DFT results

When the reaction C4H12NSi* + H2 → C4H13NSi + H* at a full inhibitor layer of bis(dimethylamino)dimethylsilane (bound by SiMe2(NMe2)2 + H* → SiC4H12N* + C2H7N; 2.1 per nm²) on amorphous SiO2 with 4.1 OH/nm² (1.45 nm² cell, gas at 10 Pa) is calculated with transition-state theory on HSE06-D3(BJ)//r²SCAN+rVV10 (remark: r2SCAN+rVV10 missed its lab check on layers' densities and losses; one patch of a glass that a learned potential made; the slab has a lower form), the activation energy for reaction out of the adsorbed state from the Arrhenius equation at 250 °C is 2.58 eV, the log10 of the first-order rate constant for reaction of the adsorbed species, in s⁻¹, at 250 °C is -13.5, the decadic logarithm of the reverse reaction rate constant, k in s⁻¹, at 250 °C is -3.0, the EA (Arrhenius) for volatile product desorption at 250 °C is 0.65 eV, the log10[k_des(product) (s⁻¹)] at 250 °C is 10.9 and the log10 of the fraction of impinging molecules that react at 250 °C is -27.1.

When the reaction Ru(dmbd)(CO)3 → Ru(dmbd)(CO)2* + CO (Ru(dmbd)(CO)3 = tricarbonyl(2,3-dimethylbutadiene)ruthenium) at a full inhibitor layer of acetic acid (bound by AcOH + NH2* → C2H3O2* + NH3; 4.3 per nm²), less one molecule per cell, on amorphous Si3N4 film surface with NH2 and NH site densities of 4.3 and 4.3 nm⁻², respectively (1.16 nm² cell, gas at 10 Pa) is calculated with transition-state theory on r²SCAN+rVV10 (remark: not checked against measurements; an unconfirmed saddle; its edge-sharing tetrahedra may be unusually reactive; one patch of a glass that a learned potential made; the slab has a lower form; with estimated vibrations), the activation energy for reaction out of the adsorbed state from the Arrhenius equation at 250 °C is 1.93 eV, the log10(A / s⁻¹) for the reaction from the adsorbed state at 250 °C is 14.2, the log10 of the first-order rate constant for reaction of the adsorbed species, in s⁻¹, at 250 °C is -4.4, the decadic logarithm of the reverse reaction rate constant, k in s⁻¹, at 250 °C is 6.7 and the log10 of the fraction of impinging molecules that react at 250 °C is -16.4.